Computed values

[HSE06 hybrid DFT] zinc-blende ZnSe in F-43m, lithium interstitial defect: nearest-neighbour distance dNN of Li (neighbour: Se), charge +1 = 2.44 Å